Relaxed structures from a DFT study of In on Ga's site at the Ga core of the 30° Shockley partial in GaP (F-43m)

They can include metastable forms and reference structures, such as a clean host or a free molecule. Learned potentials proposed many of the starting structures, and made any amorphous part.

The defect in the perfect supercell (Ga287InP288), relaxed in r2SCAN:
576
Lattice="20.0321 -18.8864 0 20.0321 18.8864 0 0 0 15.4207" pbc="T T T"
P 20.032 -16.525 0
Ga 22.258 -15.739 0.001
P 15.581 -13.375 0
P 22.256 -13.379 0.001
Ga 17.806 -12.589 0
Ga 24.481 -12.593 0.001
P 11.129 -10.228 0
P 17.805 -10.229 0
P 24.478 -10.233 0.001
Ga 13.355 -9.442 0
Ga 20.031 -9.443 0
Ga 26.703 -9.447 0.002
P 13.354 -7.082 0
P 20.029 -7.083 0
P 26.68 -7.085 0.012
Ga 8.904 -6.295 0
Ga 15.58 -6.295 0
Ga 22.253 -6.296 0.001
Ga 28.898 -6.297 0.018
P 8.904 -3.934 0
P 15.581 -3.935 0
P 22.257 -3.935 0
P 28.934 -3.934 0
P 35.614 -3.934 0
Ga 4.453 -3.147 0
Ga 11.13 -3.148 0
Ga 17.806 -3.149 0
Ga 24.482 -3.148 0
Ga 31.15 -3.112 0.018
P 4.452 -0.787 0
P 11.13 -0.787 0
P 17.807 -0.789 0
P 24.483 -0.787 0
P 31.153 -0.758 0.012
P 37.841 -0.785 0
Ga 0.002 0 0.001
Ga 6.678 -0.001 0
Ga 13.355 -0.001 0
Ga 20.032 -0.001 0
Ga 26.709 0.001 0
Ga 33.388 0.008 0.002
P 6.677 2.359 0
P 13.356 2.359 0
P 20.033 2.36 0
P 26.709 2.362 0
P 33.387 2.368 0.001
Ga 8.903 3.145 0.001
Ga 15.582 3.144 -0.001
Ga 22.258 3.147 0
Ga 28.933 3.153 0
Ga 35.614 3.152 0.001
P 8.902 5.505 0
P 15.583 5.504 0
P 22.259 5.508 0
P 28.935 5.513 0
Ga 11.129 6.293 0.001
Ga 17.808 6.293 0
Ga 24.484 6.296 0
Ga 31.161 6.298 0
P 11.129 8.654 0
P 17.809 8.654 0
P 24.485 8.657 0
Ga 13.368 9.41 0.021
Ga 20.035 9.443 0
Ga 26.71 9.445 0
P 20.037 11.804 0
P 26.711 11.805 0
Ga 15.616 12.589 0.021
Ga 22.262 12.591 0
P 22.26 14.952 0
Ga 17.809 15.74 0.001
P 13.424 11.755 0.113
Ga 18.919 -15.739 1.928
P 18.918 -13.378 1.928
P 25.596 -13.378 1.928
Ga 14.467 -12.589 1.928
Ga 21.143 -12.592 1.928
P 14.467 -10.229 1.928
P 21.142 -10.231 1.928
P 27.821 -10.231 1.928
Ga 10.016 -9.442 1.927
Ga 16.693 -9.443 1.928
Ga 23.366 -9.444 1.929
P 10.017 -7.082 1.927
P 16.692 -7.082 1.928
P 23.358 -7.084 1.932
P 30.047 -7.083 1.927
Ga 12.242 -6.295 1.927
Ga 18.917 -6.296 1.928
Ga 25.578 -6.295 1.937
P 5.566 -3.934 1.927
P 12.242 -3.935 1.927
P 18.919 -3.936 1.927
P 25.593 -3.934 1.929
P 32.274 -3.933 1.927
Ga 7.791 -3.148 1.928
Ga 14.468 -3.148 1.927
Ga 21.144 -3.148 1.928
Ga 27.82 -3.146 1.928
Ga 34.501 -3.147 1.928
P 1.115 -0.786 1.928
P 7.791 -0.787 1.928
P 14.468 -0.788 1.927
P 21.145 -0.788 1.927
P 27.82 -0.784 1.929
P 34.5 -0.786 1.928
Ga 3.34 0.001 1.928
Ga 10.017 -0.001 1.928
Ga 16.694 -0.003 1.927
Ga 23.37 0 1.927
Ga 30.042 0.017 1.936
Ga 36.726 0.001 1.927
P 3.339 2.361 1.928
P 10.017 2.359 1.928
P 16.695 2.357 1.927
P 23.371 2.361 1.927
P 30.045 2.374 1.932
P 36.725 2.362 1.928
Ga 5.565 3.147 1.928
Ga 12.242 3.145 1.928
Ga 18.92 3.146 1.927
Ga 25.596 3.149 1.927
Ga 32.273 3.152 1.929
P 12.243 5.505 1.928
P 18.921 5.507 1.927
P 25.597 5.509 1.927
P 32.273 5.512 1.928
Ga 7.79 6.294 1.927
Ga 14.475 6.277 1.936
Ga 21.147 6.295 1.927
Ga 27.822 6.298 1.928
P 14.48 8.631 1.944
P 21.148 8.655 1.927
P 27.823 8.659 1.927
Ga 10.016 9.442 1.928
Ga 16.7 9.438 1.931
Ga 23.373 9.444 1.927
P 16.721 11.801 1.944
P 23.375 11.804 1.927
Ga 18.939 12.591 1.936
Ga 25.599 12.592 1.927
P 18.923 14.952 1.928
Ga 21.148 15.74 1.928
Ga 32.276 -6.297 1.961
P 20.032 -16.525 3.855
Ga 22.258 -15.739 3.855
P 15.58 -13.377 3.855
P 22.257 -13.378 3.855
Ga 17.805 -12.591 3.855
Ga 24.483 -12.591 3.855
P 11.128 -10.228 3.855
P 17.804 -10.23 3.856
P 24.482 -10.23 3.855
Ga 13.354 -9.442 3.855
Ga 20.03 -9.444 3.856
Ga 26.708 -9.443 3.855
P 13.354 -7.082 3.855
P 20.026 -7.083 3.857
P 26.706 -7.082 3.855
Ga 8.905 -6.294 3.855
Ga 15.579 -6.296 3.855
Ga 22.25 -6.295 3.859
Ga 28.933 -6.296 3.855
P 8.904 -3.934 3.855
P 15.58 -3.935 3.855
P 22.256 -3.935 3.856
P 28.934 -3.934 3.855
P 35.614 -3.935 3.855
Ga 4.454 -3.147 3.855
Ga 11.13 -3.148 3.855
Ga 17.806 -3.15 3.855
Ga 24.481 -3.147 3.856
Ga 31.16 -3.145 3.855
P 4.453 -0.786 3.855
P 11.13 -0.788 3.855
P 17.807 -0.79 3.854
P 24.482 -0.786 3.856
P 31.159 -0.783 3.855
P 37.839 -0.787 3.855
Ga 0.001 0 3.855
Ga 6.679 0 3.855
Ga 13.355 -0.002 3.855
Ga 20.032 -0.001 3.854
Ga 26.707 0.001 3.856
Ga 33.386 0.001 3.855
P 6.678 2.361 3.855
P 13.356 2.358 3.855
P 20.033 2.359 3.854
P 26.708 2.363 3.856
P 33.386 2.362 3.855
Ga 8.904 3.147 3.855
Ga 15.584 3.139 3.858
Ga 22.258 3.147 3.854
Ga 35.612 3.148 3.855
Ga 28.932 3.156 3.858
P 8.904 5.508 3.855
P 15.587 5.496 3.861
P 22.26 5.508 3.854
P 28.933 5.515 3.857
Ga 11.13 6.294 3.855
Ga 17.811 6.291 3.857
Ga 24.485 6.296 3.855
Ga 31.16 6.298 3.856
P 11.13 8.655 3.855
P 17.813 8.652 3.858
P 24.486 8.657 3.854
Ga 13.357 9.438 3.858
Ga 20.038 9.441 3.857
Ga 26.71 9.445 3.854
P 13.361 11.8 3.873
P 20.046 11.802 3.861
P 26.712 11.806 3.854
Ga 15.587 12.591 3.858
Ga 22.268 12.592 3.858
P 22.261 14.952 3.856
Ga 17.808 15.739 3.855
Ga 18.919 -15.739 5.783
P 18.919 -13.378 5.783
P 25.597 -13.378 5.783
Ga 14.467 -12.59 5.783
Ga 21.144 -12.591 5.783
P 14.466 -10.23 5.783
P 21.144 -10.231 5.783
P 27.822 -10.23 5.783
Ga 10.016 -9.441 5.783
Ga 16.691 -9.443 5.783
Ga 23.369 -9.443 5.783
P 10.017 -7.081 5.783
P 16.689 -7.083 5.783
P 23.367 -7.082 5.783
P 30.047 -7.082 5.783
Ga 12.242 -6.295 5.783
Ga 18.913 -6.296 5.783
Ga 25.594 -6.295 5.783
Ga 32.274 -6.295 5.783
P 5.567 -3.934 5.783
P 12.242 -3.935 5.783
P 18.918 -3.936 5.783
P 25.595 -3.934 5.783
P 32.273 -3.934 5.783
Ga 7.792 -3.147 5.783
Ga 14.468 -3.149 5.783
Ga 21.143 -3.147 5.783
Ga 27.821 -3.147 5.783
Ga 34.5 -3.148 5.783
P 1.114 -0.787 5.783
P 7.792 -0.786 5.783
P 14.468 -0.789 5.783
P 21.144 -0.787 5.783
P 27.821 -0.786 5.782
P 34.499 -0.786 5.783
Ga 3.34 0.001 5.783
Ga 10.017 0 5.783
Ga 16.695 -0.006 5.783
Ga 23.369 0.001 5.783
Ga 30.047 0.002 5.783
Ga 36.726 0 5.783
P 3.339 2.361 5.783
P 10.017 2.36 5.783
P 16.698 2.352 5.783
P 23.37 2.361 5.783
P 30.046 2.364 5.782
P 36.725 2.361 5.783
Ga 5.565 3.148 5.783
Ga 12.243 3.146 5.783
Ga 18.922 3.144 5.783
Ga 25.595 3.149 5.783
Ga 32.273 3.149 5.783
P 12.244 5.507 5.783
P 18.924 5.504 5.783
P 25.596 5.51 5.783
P 32.273 5.51 5.783
Ga 7.791 6.295 5.783
Ga 14.471 6.289 5.783
Ga 21.149 6.293 5.783
Ga 27.82 6.301 5.783
P 14.472 8.65 5.783
P 21.151 8.654 5.783
P 27.822 8.66 5.783
Ga 10.016 9.443 5.783
Ga 16.697 9.441 5.783
Ga 23.375 9.443 5.783
P 16.701 11.802 5.783
P 23.381 11.804 5.783
Ga 18.927 12.591 5.783
Ga 25.603 12.592 5.783
P 18.922 14.952 5.783
Ga 21.147 15.739 5.783
P 20.032 -16.525 7.71
Ga 22.258 -15.739 7.71
P 15.58 -13.377 7.71
P 22.257 -13.378 7.71
Ga 17.805 -12.591 7.71
Ga 24.483 -12.591 7.71
P 11.129 -10.228 7.71
P 17.804 -10.23 7.71
P 24.482 -10.23 7.71
Ga 13.354 -9.442 7.71
Ga 20.03 -9.444 7.71
Ga 26.708 -9.443 7.71
P 13.354 -7.082 7.711
P 20.026 -7.083 7.709
P 26.706 -7.082 7.71
Ga 8.905 -6.294 7.711
Ga 15.579 -6.295 7.711
Ga 22.25 -6.296 7.707
Ga 28.933 -6.296 7.71
P 8.904 -3.934 7.71
P 15.58 -3.935 7.711
P 22.256 -3.935 7.71
P 28.934 -3.934 7.71
P 35.614 -3.935 7.71
Ga 4.454 -3.147 7.71
Ga 11.13 -3.148 7.71
Ga 17.806 -3.15 7.711
Ga 24.481 -3.147 7.709
Ga 31.16 -3.145 7.71
P 4.453 -0.786 7.71
P 11.13 -0.788 7.71
P 17.807 -0.79 7.711
P 24.482 -0.786 7.71
P 31.159 -0.784 7.71
P 37.839 -0.787 7.71
Ga 0.001 0 7.71
Ga 6.679 0 7.71
Ga 13.355 -0.002 7.71
Ga 20.032 -0.001 7.711
Ga 26.707 0.001 7.709
Ga 33.386 0.001 7.71
P 6.678 2.361 7.71
P 13.356 2.358 7.71
P 20.033 2.359 7.711
P 26.708 2.363 7.71
P 33.386 2.362 7.71
Ga 8.904 3.147 7.71
Ga 15.584 3.138 7.708
Ga 22.258 3.147 7.711
Ga 35.612 3.148 7.71
Ga 28.932 3.156 7.707
P 8.904 5.508 7.71
P 15.587 5.496 7.705
P 22.26 5.508 7.711
P 28.933 5.515 7.709
Ga 11.13 6.294 7.71
Ga 17.811 6.291 7.709
Ga 24.485 6.296 7.711
Ga 31.16 6.298 7.71
P 11.13 8.655 7.71
P 17.813 8.652 7.708
P 24.486 8.657 7.711
Ga 13.357 9.438 7.707
Ga 20.038 9.441 7.709
Ga 26.71 9.446 7.711
P 13.361 11.8 7.692
P 20.046 11.802 7.705
P 26.712 11.806 7.712
Ga 15.587 12.591 7.707
Ga 22.268 12.592 7.708
P 22.261 14.952 7.71
Ga 17.808 15.739 7.71
Ga 18.919 -15.739 9.638
P 18.918 -13.378 9.637
P 25.596 -13.378 9.638
Ga 14.467 -12.589 9.637
Ga 21.143 -12.592 9.637
P 14.467 -10.229 9.638
P 21.142 -10.231 9.637
P 27.821 -10.231 9.638
Ga 10.016 -9.442 9.638
Ga 16.693 -9.443 9.638
Ga 23.367 -9.445 9.636
P 10.017 -7.081 9.638
P 16.692 -7.082 9.638
P 23.358 -7.084 9.633
P 30.047 -7.083 9.638
Ga 12.242 -6.295 9.638
Ga 18.917 -6.296 9.638
Ga 25.578 -6.295 9.629
Ga 32.276 -6.297 9.604
P 5.566 -3.934 9.638
P 12.242 -3.935 9.638
P 18.919 -3.936 9.638
P 25.593 -3.934 9.636
P 32.274 -3.933 9.638
Ga 7.791 -3.148 9.638
Ga 14.468 -3.148 9.638
Ga 21.144 -3.148 9.638
Ga 27.82 -3.146 9.637
Ga 34.501 -3.147 9.637
P 1.115 -0.786 9.637
P 7.791 -0.787 9.638
P 14.468 -0.788 9.638
P 21.145 -0.788 9.638
P 27.82 -0.784 9.636
P 34.5 -0.785 9.638
Ga 3.34 0.001 9.638
Ga 10.017 -0.001 9.638
Ga 16.694 -0.003 9.639
Ga 23.37 0 9.638
Ga 30.041 0.017 9.629
Ga 36.726 0.001 9.638
P 3.339 2.361 9.638
P 10.017 2.359 9.637
P 16.695 2.357 9.638
P 23.371 2.361 9.638
P 30.044 2.374 9.633
P 36.725 2.362 9.638
Ga 5.565 3.147 9.638
Ga 12.242 3.145 9.638
Ga 18.92 3.146 9.638
Ga 25.596 3.149 9.638
Ga 32.273 3.152 9.636
P 12.243 5.505 9.637
P 18.921 5.507 9.638
P 25.597 5.509 9.638
P 32.273 5.512 9.637
Ga 7.79 6.294 9.638
Ga 14.475 6.277 9.63
Ga 21.146 6.295 9.638
Ga 27.822 6.298 9.638
P 14.48 8.631 9.622
P 21.148 8.655 9.638
P 27.823 8.659 9.638
Ga 10.016 9.442 9.637
Ga 16.7 9.438 9.635
Ga 23.373 9.444 9.638
P 16.721 11.801 9.622
P 23.375 11.804 9.638
Ga 18.939 12.591 9.63
Ga 25.599 12.592 9.639
P 18.923 14.952 9.637
Ga 21.148 15.74 9.638
Ga 28.898 -6.297 11.547
Ga 31.149 -3.111 11.547
Ga 13.368 9.41 11.544
P 13.424 11.755 11.452
Ga 15.616 12.589 11.544
P 20.032 -16.525 11.565
Ga 22.258 -15.739 11.565
P 15.581 -13.375 11.565
P 22.256 -13.379 11.565
Ga 17.806 -12.589 11.565
Ga 24.481 -12.593 11.565
P 11.129 -10.228 11.566
P 17.805 -10.229 11.565
P 24.478 -10.233 11.564
Ga 13.355 -9.442 11.566
Ga 20.031 -9.443 11.565
Ga 26.703 -9.447 11.563
P 13.354 -7.082 11.566
P 20.029 -7.083 11.565
P 26.68 -7.085 11.553
Ga 8.904 -6.295 11.566
Ga 15.58 -6.295 11.566
Ga 22.253 -6.296 11.565
P 8.904 -3.934 11.566
P 15.581 -3.935 11.566
P 22.257 -3.935 11.565
P 28.933 -3.933 11.565
P 35.614 -3.934 11.565
Ga 4.453 -3.147 11.566
Ga 11.13 -3.148 11.566
Ga 17.806 -3.149 11.566
Ga 24.482 -3.148 11.565
P 4.452 -0.787 11.566
P 11.13 -0.787 11.566
P 17.807 -0.789 11.566
P 24.483 -0.787 11.565
P 31.153 -0.758 11.553
P 37.841 -0.785 11.565
Ga 0.002 0 11.565
Ga 6.678 -0.001 11.565
Ga 13.355 -0.001 11.566
Ga 20.032 -0.001 11.566
Ga 26.709 0.001 11.565
Ga 33.388 0.008 11.563
P 6.677 2.359 11.565
P 13.356 2.359 11.566
P 20.033 2.36 11.566
P 26.709 2.362 11.565
P 33.387 2.368 11.564
Ga 8.903 3.145 11.565
Ga 15.582 3.144 11.566
Ga 22.258 3.147 11.566
Ga 28.933 3.153 11.565
Ga 35.614 3.152 11.565
P 8.902 5.505 11.565
P 15.583 5.504 11.565
P 22.259 5.508 11.566
P 28.935 5.513 11.565
Ga 11.129 6.293 11.565
Ga 17.808 6.293 11.565
Ga 24.484 6.296 11.566
Ga 31.161 6.298 11.565
P 11.129 8.654 11.565
P 17.809 8.655 11.566
P 24.485 8.657 11.566
Ga 20.035 9.443 11.566
Ga 26.71 9.445 11.566
P 20.037 11.804 11.565
P 26.711 11.805 11.566
Ga 22.262 12.591 11.566
P 22.26 14.952 11.566
Ga 17.809 15.74 11.565
Ga 18.924 -15.733 13.493
P 18.92 -13.374 13.493
P 25.587 -13.387 13.493
Ga 14.467 -12.589 13.493
Ga 21.146 -12.589 13.493
P 27.801 -10.253 13.493
P 14.467 -10.229 13.493
P 21.143 -10.229 13.493
Ga 10.016 -9.442 13.493
Ga 16.693 -9.443 13.493
Ga 23.368 -9.444 13.493
P 10.017 -7.081 13.493
P 16.692 -7.082 13.493
P 23.364 -7.083 13.493
P 29.913 -7.13 13.493
Ga 12.242 -6.295 13.493
Ga 18.917 -6.296 13.493
Ga 25.588 -6.295 13.493
In 32.273 -6.295 13.493
P 5.566 -3.934 13.493
P 12.242 -3.935 13.493
P 18.919 -3.936 13.493
P 25.595 -3.934 13.493
P 32.274 -3.791 13.493
Ga 7.791 -3.147 13.493
Ga 14.468 -3.148 13.493
Ga 21.144 -3.148 13.493
Ga 27.82 -3.146 13.493
Ga 34.521 -3.113 13.493
P 1.113 -0.788 13.493
P 7.791 -0.787 13.493
P 14.468 -0.788 13.493
P 21.145 -0.788 13.493
P 27.822 -0.785 13.493
P 34.514 -0.759 13.493
Ga 3.338 -0.002 13.493
Ga 10.017 -0.001 13.493
Ga 16.694 -0.003 13.493
Ga 23.371 0 13.493
Ga 30.045 0.009 13.493
Ga 36.737 0.016 13.493
P 3.336 2.357 13.493
P 10.017 2.36 13.493
P 16.695 2.357 13.493
P 23.371 2.361 13.493
P 30.046 2.368 13.493
P 36.731 2.373 13.493
Ga 5.561 3.141 13.493
Ga 12.242 3.146 13.493
Ga 18.92 3.146 13.493
Ga 25.596 3.149 13.493
Ga 32.274 3.151 13.493
P 12.243 5.507 13.493
P 18.921 5.507 13.493
P 25.597 5.509 13.493
P 32.274 5.512 13.493
Ga 7.779 6.279 13.493
Ga 14.47 6.292 13.493
Ga 21.146 6.295 13.493
Ga 27.822 6.298 13.493
P 14.47 8.653 13.493
P 21.147 8.656 13.493
P 27.823 8.659 13.493
Ga 9.99 9.411 13.493
Ga 16.696 9.441 13.493
Ga 23.372 9.443 13.493
P 16.697 11.803 13.493
P 23.375 11.804 13.493
Ga 18.923 12.59 13.493
Ga 25.599 12.592 13.493
P 18.92 14.951 13.493
Ga 21.146 15.738 13.493
